Q: What does r2SCAN meta-GGA give for tetragonal BaCo2Ge2 (space group I4/mmm, no. 139) (remark: without LO-TO splitting)?
A: The highest phonon wavenumber at q = 0 (without LO–TO splitting) is 302 cm^-1.

Task: estimate the r2SCAN meta-GGA result for monoclinic NaO2Cl (space group C2/c, no. 15) (uniaxial strain ε = +1% along [001]).
Answer: lowest zone-centre optic mode frequency (negative when imaginary) 78.39 cm^-1, mean clamped-ion dielectric constant 2.543 and directionally averaged long-wavelength refractive index 1.595

Task: estimate the r2SCAN meta-GGA result for W3S8O (space group Cmmm) (remark: doubtful: the cell and its end members may not have kept one structure).
Answer: formation energy referenced to the P6/mmm phases of WO3 and WS3 188.4 meV/atom

Q: What does r2SCAN+rVV10 give for wurtzite BeS (space group P63mc)?
A: The volume per atom is 14.4 Å^3/atom.

Task: estimate the DFT (PBEsol) result for Nb2VMn (space group Fm-3m).
Answer: volume per atom 14.5 Å^3/atom

Task: estimate the r2SCAN meta-GGA result for beta-cobalt(II) pyroarsenate (space group C2/m, no. 12) (at 10 gigapascals).
Answer: lowest zone-centre optic mode frequency (negative when imaginary) -260.1 cm^-1

Task: estimate the B3PW91 result for tetragonal ordered InP0.5As0.5 (space group I-42d, no. 122).
Answer: calculated bandgap 1.10 eV

Task: estimate the DFT (PBEsol) result for KHgF (space group P4/nmm).
Answer: calculated minimum direct energy gap 1.561 eV

Q: What does DFT (PBEsol) give for RbCsI2O6 (space group Pm)?
A: The density is 5.013 g/cm3, the mean nearest-neighbour distance is 2.086 Å, the unit-cell parameter a is 4.524 Å, the unit-cell parameter b is 6.435 Å, the lattice parameter c is 6.465 Å and the β (conventional cell) is 90.47 deg.

Task: estimate the MS2 result for tetragonal ordered Cd0.5Mg0.5Te (space group P4/mmm, no. 123).
Answer: calculated bandgap 0.00 eV

Task: estimate the HISS result for BaTiAs2 (space group P63/mmc).
Answer: lowest zone-centre optic mode frequency (negative when imaginary) 67.72 cm^-1

Q: What does r2SCAN meta-GGA give for Pd2Zn3 (space group P-3m1)?
A: The enthalpy of formation is -0.38 eV per atom.

Q: What does DFT (PBEsol) give for cubic TiPtSi (space group F-43m, no. 216) (+1% isotropic strain within the (001) plane)?
A: The E_strained − E_unstrained is 2.138 meV/atom and the mean in-plane stress (negative in compression) is 2.169 GPa.

Q: What does HSE06 hybrid DFT give for orthorhombic AgCNS (space group Pnnm, no. 58) (-1.5% isotropic strain within the (001) plane)?
A: The calculated minimum direct energy gap is 3.455 eV, the E_strained − E_unstrained is 0.604 meV/atom and the mean in-plane stress (negative in compression) is -0.294 GPa.

Task: estimate the RPA@r2SCAN result for cubic MgTiRhGa (space group F-43m, no. 216).
Answer: enthalpy of formation -0.53 eV per atom

Task: estimate the DFT (PBEsol) result for tetragonal ZrNi6Al (space group P4/mmm, no. 123).
Answer: DOS near EF (about ±0.2 eV) 0.751 states/eV per atom, isotropic shear modulus μ (Hill approximation) 88.96 GPa, E_Hill 232.1 GPa, elastic tensor component C11 279.7 GPa, elastic tensor component C12 148.9 GPa and elastic tensor component C13 165.7 GPa

Q: What does N12 give for trigonal Zn2In3 (space group P-3m1, no. 164)?
A: The volume per atom is 22.6 Å^3/atom.

Task: estimate the DFT (PBEsol) result for NiCuIn4 (space group P4/mmm) (on the lattice of NiAuIn4).
Answer: DOS near EF (about ±0.2 eV) 0.387 states/eV per atom

Q: What does DFT (PBEsol) give for Cd4HgSe5 (space group I-4m2) (remark: without LO-TO splitting)?
A: The highest phonon wavenumber at q = 0 (without LO–TO splitting) is 193 cm^-1.

Task: estimate the HSE06 hybrid DFT result for monoclinic ordered Ga0.5Al0.5As (space group C2/m, no. 12) (in the GaAlP2 lattice).
Answer: calculated minimum direct energy gap 1.036 eV

Q: What does HSE06+BSE give for tetragonal TaNO (space group I4_1md, no. 109) (-4.5% biaxial (001) strain at constant perpendicular cell length)?
A: The refractive index at λ = 589 nm from the Bethe–Salpeter equation is 2.759.

Q: What does DFT-LDA give for tetragonal Ca2AlO4 (space group I4/mmm, no. 139)?
A: The DOS near EF (about ±0.2 eV) is 0.925 states/eV per atom.

Task: estimate the WC result for In3Al2N4As (space group R3m).
Answer: calculated bandgap 0.00 eV

Q: What does r2SCAN+SOC give for orthorhombic ZrTi3Ta4Si4 (space group Amm2, no. 38)?
A: The enthalpy of formation is -0.60 eV per atom.